Q: What does r2SCAN meta-GGA give for the (101̄1) AlB2-type titanium diboride surface (8.1 Å thick film)?
A: The work function is 4.6 eV.
Experiment gives TiB2 (P6/mmm) a work function of 4.08 eV (extrapolated to 0 K from linear high-temperature dependence).

Q: What does HSE06 hybrid DFT give for the (10-10) surface of Zr3Ti3Ge2Si [P-62m] (6.1 Å film)?
A: The work function is 3.5 eV.

Q: What does AM05 give for the (1 0 0) Ta₂Zr₃C₅ surface [C2/m, No. 12] (14.0 Å thick film)?
A: The work function is 4.2 eV.

Task: estimate the r2SCAN meta-GGA result for the (101̄0) Al₃PdMg₃Ge₂ surface [P6̄2m, No. 189] (17.5 Å thick film).
Answer: work function 3.9 eV